| Formula | Case | Functional | Remark | Result |
|---|---|---|---|---|
| amorphous In-Ga-Zn oxide (In:Ga:Zn = 2:3:1) | O atom (of those within 4 Å) whose 1s level changes most at an O vacancy (charge +2) | LAK with a full core hole on r²SCAN geometries | such values missed their lab check; a learned potential made the glass; some sites include a lasting rearrangement of the glass | centroid of the O K-edge absorption (over 528 to 548 eV, with 1 eV broadening, calibrated to ZnO's measured peak, mean over the 8 sites where it's bonded to 2 In and 1 Ga) 538.44 eV; centroid of the O K-edge absorption (over 528 to 548 eV, with 1 eV broadening, calibrated to ZnO's measured peak, mean over the 5 sites where it's bonded to 2 In, 1 Ga and 1 Zn) 538.13 eV; centroid of the O K-edge absorption (over 528 to 548 eV, with 1 eV broadening, calibrated to ZnO's measured peak, mean over the 7 sites where it's bonded to 1 In and 2 Ga) 538.53 eV; centroid of the O K-edge absorption (over 528 to 548 eV, with 1 eV broadening, calibrated to ZnO's measured peak, mean over the 4 sites where it's bonded to 1 In, 2 Ga and 1 Zn) 538.57 eV; shift of the onset of the O K-edge absorption (relative to the same atom without the defect, mean over 36 sites) -0.07 eV; shift of the onset of the O K-edge absorption (relative to the same atom without the defect, lowest of 36 sites) -1.65 eV |
| low-density non-crystalline InGaZnO$_{4}$ (mass density 5.24 g/cm³) | O atom (of those within 4 Å) whose 1s level changes most at an O vacancy (charge +2) | r²SCAN with a full core hole | such values missed their lab check; a learned potential made the glass; some sites aren't minima in HSE06; most sites include a lasting rearrangement of the glass | centroid of the O K-edge absorption (over 528 to 548 eV, with 1 eV broadening, calibrated to ZnO's measured peak, mean over the 3 sites where it's bonded to 2 In and 2 Zn) 538.37 eV; centroid of the O K-edge absorption (over 528 to 548 eV, with 1 eV broadening, calibrated to ZnO's measured peak, mean over the 5 sites where it's bonded to 1 In, 1 Ga and 1 Zn) 538.43 eV; shift of the onset of the O K-edge absorption (relative to the same atom without the defect, mean over 35 sites) -0.27 eV; shift of the onset of the O K-edge absorption (relative to the same atom without the defect, lowest of 35 sites) -1.94 eV; shift of the onset of the O K-edge absorption (relative to the same atom without the defect, highest of 35 sites) 0.80 eV; scatter (1σ) of the shift of the onset of the O K-edge absorption (over 35 sites) 0.63 eV |
| amorphous 1:3:6 indium-gallium-zinc oxide | random O atom, defect-free | r²SCAN with a full core hole | such values missed their lab check; a learned potential made the glass | centroid of the O K-edge absorption (over 528 to 548 eV, with 1 eV broadening, calibrated to ZnO's measured peak, mean over the 7 sites where it's bonded to 1 In, 1 Ga and 2 Zn) 538.56 eV; centroid of the O K-edge absorption (over 528 to 548 eV, with 1 eV broadening, calibrated to ZnO's measured peak, mean over the 3 sites where it's bonded to 1 In and 2 Zn) 538.30 eV; centroid of the O K-edge absorption (over 528 to 548 eV, with 1 eV broadening, calibrated to ZnO's measured peak, mean over the 6 sites where it's bonded to 1 In and 3 Zn) 538.65 eV; centroid of the O K-edge absorption (over 528 to 548 eV, with 1 eV broadening, calibrated to ZnO's measured peak, mean over the 3 sites where it's bonded to 4 Zn) 538.61 eV |